{"formula": "cobalt zirconium silicide Co2ZrSi2", "sg": "I4/mmm", "case": "-1.5% biaxial strain in the (100) plane", "xc": "HSEsol", "density of states within about 0.2 eV of the Fermi energy [states/eV per atom]": 0.288}
{"formula": "CsCl-type cobalt monosilicide", "case": "+1% uniaxial strain along [111]", "xc": "DFT (r2SCAN)", "density of states within about 0.2 eV of the Fermi energy [states/eV per atom]": 0.438, "average electron speed at the Fermi level [10⁵ m/s]": 2.847, "spin polarisation near the Fermi level [%]": -59.37, "largest on-site spin moment [μ_B]": 0.976, "strain energy [meV/atom]": -0.744, "applied uniaxial stress (σ > 0 for tension) [GPa]": 2.596}
{"formula": "scandium oxide Sc4O3", "sg": "I4/mmm", "xc": "DFT (r2SCAN)", "density of states within about 0.2 eV of the Fermi energy [states/eV per atom]": 0.639}
{"formula": "LaTiO3 (lanthanum titanium trioxide)", "sg": "P3m1", "xc": "DFT (PBEsol)", "density of states within about 0.2 eV of the Fermi energy [states/eV per atom]": 0.513, "spin polarisation near the Fermi level [%]": 91.61, "largest on-site spin moment [μ_B]": 0.821, "experimental value": "LaTiO3 (orthorhombic, Pnma): ordered moment 0.45 μB (for Ti, 10 K)"}
{"formula": "intermetallic RuCuAl4", "sg": "P4/mmm", "case": "+2.25% biaxial strain in the (001) plane", "xc": "DFT-LDA", "density of states within about 0.2 eV of the Fermi energy [states/eV per atom]": 0.436, "average in-plane stress (tensile positive) [GPa]": 3.776}
{"formula": "Cu3Au-type Pt3Sn", "case": "+1% uniaxial strain along [111]", "xc": "HSE12s", "density of states within about 0.2 eV of the Fermi energy [states/eV per atom]": 0.227, "average electron speed at the Fermi level [10⁵ m/s]": 3.964, "strain energy [meV/atom]": 1.230, "applied uniaxial stress (σ > 0 for tension) [GPa]": 2.435}
{"formula": "rammelsbergite (nickel diarsenide)", "case": "+1.5% biaxial strain in the (001) plane", "xc": "DFT (r2SCAN)", "density of states within about 0.2 eV of the Fermi energy [states/eV per atom]": 0.386, "strain energy [meV/atom]": 4.186, "average in-plane stress (tensile positive) [GPa]": 2.893}
{"formula": "LuPt2Ni", "sg": "P4/mmm", "xc": "BEEF-vdW", "density of states within about 0.2 eV of the Fermi energy [states/eV per atom]": 0.759, "average electron speed at the Fermi level [10⁵ m/s]": 3.101, "spin polarisation near the Fermi level [%]": -49.77, "modulus of rigidity (Hill average) [GPa]": 71.53, "isotropic Young's modulus in the Voigt–Reuss–Hill (VRH) scheme [GPa]": 185.5, "elastic stiffness coefficient c11 [GPa]": 215.8}
{"formula": "cubic calcium ruthenium trioxide", "sg": "Pm-3m", "xc": "HSE12s", "density of states within about 0.2 eV of the Fermi energy [states/eV per atom]": 0.156, "spin polarisation near the Fermi level [%]": -100, "largest on-site spin moment [μ_B]": 1.282}
{"formula": "titanium hafnium nitride TiHfN2", "sg": "R-3m", "xc": "optB88-vdW", "density of states within about 0.2 eV of the Fermi energy [states/eV per atom]": 0.410, "average electron speed at the Fermi level [10⁵ m/s]": 6.121}
{"formula": "calcium cobalt nitride Ca2Co2N3", "sg": "C2/m", "case": "at 10 GPa", "xc": "DFT (PBEsol)", "density of states within about 0.2 eV of the Fermi energy [states/eV per atom]": 0.757, "largest on-site spin moment [μ_B]": 0.000, "spin polarisation near the Fermi level [%]": -4.01}
{"formula": "MgCo4Ga3", "sg": "R-3m", "xc": "optB88-vdW", "density of states within about 0.2 eV of the Fermi energy [states/eV per atom]": 0.331}